[binary-encounter-Bethe (BEB) theory on G0W0 levels//ωB97X-D3(BJ)] gaseous SeF5, name: selenium pentafluoride (remark: not checked against measurements): total electron impact ionisation cross-section at 15 eV = 0.0592 Å², total electron impact ionisation cross-section at 20 eV = 0.973 Å², total electron impact ionisation cross-section at 30 eV = 3.65 Å², total electron impact ionisation cross-section at 50 eV = 6.73 Å², total electron impact ionisation cross-section at 70 eV = 8.11 Å², total electron impact ionisation cross-section at 100 eV = 8.79 Å²
[DFT-HSE06] theta-alumina [C2/m, No. 12], F–F complex (F_O–F_O), energetically preferred configuration in each charge state (remark: the pair may not be bound; not checked against measurements): P_min (q = +2, E_F at VBM), lowest principal value of the elastic dipole tensor P_ij (P > 0 for expansion) = 1.1 eV, second-largest principal value of the elastic dipole tensor P_ij at q = +2 with the Fermi level at the valence band edge (positive sign for expansion) = 6.3 eV, maximum principal elastic dipole, charge +2, E_F − E_VBM = 0 (positive for expansion) = 8.1 eV
[PBEsol ΔSCF on r2SCAN geometries] gallium nitride, Ir at an interstitial site, charge -1, atom: N with 3 Ga at 1.85 to 1.95 Å and 1 Ir at 2.10 Å, 2.1 Å from the defect (remark: such values missed their lab check): N 1s core-level binding energy shift from the defect-free crystal = -1.33 eV
[r2SCAN+rVV10] one F atom on free-standing graphene with a six-atom hole (one ring) whose 6 rim atoms each carry one F, transition-state structure for through-plane transport (remark: changing places with one of the sheet's atoms may be far easier; changing places with one of the sheet's atoms is probably far easier): vertical distance from the central plane of the sheet = 0.14 Å, Bader net charge Q_F = -0.50 e, on-site magnetic moment of F within the PAW radius = 0.02 Bohr magnetons, shortest distance between the guest F and the C atoms of the sheet = 1.82 Å, maximum displacement d_max of any atom in the sheet = 1.27 Å, E_def(sheet) = 3.25 eV
[HISS] a Ge dangling bond (backed by two Ge and one O) near the interface of Al2O3 on Ge(001), 0.3 Å into the Ge from interface 2, the lower (001) face of Ge against Al2O3, total charge 0, reaction: Ge-H → bare Ge + H on a nearby anion (remark: one path at one site in one model; not checked against measurements): forward activation energy = 0.56 eV
[DFT-r2SCAN] amorphous indium gallium zinc oxide with an atomic ratio of In:Ga:Zn = 2:3:1, O atom (bonded to 1 In, 1 Ga and 1 Zn; 3.26 Å from the defect) at interstitial H (charge +1; as a hydroxyl; nearest metals Ga at 2.5 Å, In at 2.7 Å, In at 2.9 Å, Zn at 3.1 Å and Ga at 3.1 Å) (remark: not checked against measurements; a learned potential made the glass; without the cell's charged background, about 0.2 eV higher per unit of positive charge; with the core hole its sign may differ): initial-state ΔBE(O 1s) vs. the O mean in the defect-free film = -0.18 eV, O 1s binding energy shift in the initial-state approximation, relative to the same atom without the defect = 0.23 eV
[B3LYP-D4/C-PCM with no outer waters] aqueous [Pt(C2H6NO)(H2O)2]⁺ ion, square planar, singlet, ligand bound by 1 alcohol O and 1 amine N; ligand, in any protonation state: ethanolamine: highest normal-mode frequency (harmonic) = 3785 cm⁻¹
[LAK ΔSCF on r2SCAN geometries] amorphous Ga2O3 (a-Ga2O3), nearest metal to an H on metal at interstitial H (charge -1) (remark: not checked against measurements; a learned potential made the glass; some sites aren't minima in HSE06; some sites include a lasting rearrangement of the glass; most sites probably have a lower form): 1σ scatter in ΔE_B(Ga 2p) over 33 sites where the atom is Ga = 0.24 eV
[RPBE//rev-vdW-DF2] the reaction SiF4* → SiF3* + F* on Si/Ti-terminated C54-TiSi2(131) (axes a < b < c) (remark: not checked against measurements): energy of reaction with all species adsorbed separately = -1.21 eV
[DFT-r2SCAN] N dopant at the O site of amorphous Ga-Zn-O with cation ratio Ga:Zn = 1:1, charge +1, as N bonded to an O, with O bonded to Ga at 1.85 Å, and N bonded to Ga at 1.89 Å, Ga at 1.98 Å, Zn at 1.99 Å (remark: a learned potential made the glass): O–N bond distance = 1.481 Å, highest local vibrational mode frequency of the defect (harmonic, frozen host) = 884 cm⁻¹, Bader charge of that O = -0.83 e, Bader charge of that N = -0.93 e
[DFT-r2SCAN] gallium arsenide, Te–B complex (Te_As–B_Ga), charge +1, atom: B with 3 As at 2.15 Å and 1 Te at 2.39 Å, part of the defect: ground-state q_Bader(B) = 0.20 e
[LAK on r2SCAN geometries] amorphous indium gallium zinc oxide with an atomic ratio of In:Ga:Zn = 5:1:3, O atom (bonded to 1 In, 1 Ga and 1 Zn; 2.80 Å from the defect) at interstitial H (charge -1; as H on metal; nearest metals In at 1.8 Å, In at 1.9 Å, Zn at 2.8 Å, Ga at 2.9 Å and Zn at 3.2 Å) (remark: such values missed their lab check; a learned potential made the glass; usually not the lowest form at this charge): ¹⁷O quadrupole coupling constant (C_Q) = 3.80 MHz